Computed values

Task: estimate the DFT (PBEsol) result for orthorhombic Pt4NiAl2Si3 [Amm2].
Answer: density 11.84 g/cc, average nearest-neighbor distance 2.529 Å, lattice parameter a 2.951 Å, b-axis length 4.197 Å, lattice constant c 22.13 Å and mean distance between the silicon site and the 12 closest atoms 2.706 Å

Q: What does r2SCAN meta-GGA give for C13H11Br2N2Sb [Cm] (+1.6% biaxial strain in the (001) plane) (remark: doubtful)?
A: The harmonic average of the effective mass of holes over crystal directions is 6.696 m_0.